[HISS] FePS3 (C2/m, #12), geometry from r2SCAN plus rVV10 nonlocal correlation: theoretical band gap = 3.38 eV